Computed values

| crystal | case | method | remark | activation energy from the adsorbed state [eV] | transition-state energy relative to the separated reactants [eV] | backward activation energy E$_{a}$,b (adsorbed products as reference) [eV] | max(E$_{later}$ − E$_{earlier}$) over all pairs of states on the reaction pathway, desorption included [eV] |
|---|---|---|---|---|---|---|---|
| amorphous SiO2 with 2.1 OSiMe3 and 2.1 OH per nm² | etch step (*O)3Si(OH) + HF(g) + HF(g) → (*O)3SiF + HF(g) + H2O(g) (HF replacing OH, with a second HF as the proton's relay), at the Si that starts bonded to O at 1.60, O at 1.61, O at 1.62 and O at 1.65 Å, whose 1.62 Å bond breaks, 1.45 nm² cell | HSE06-D3(BJ)//r2SCAN+rVV10 | r2SCAN+rVV10 missed its lab check on barriers; one patch of a glass that a learned potential made; one site of one small amorphous model | 1.03 | 0.02 | 0.93 | 1.03 |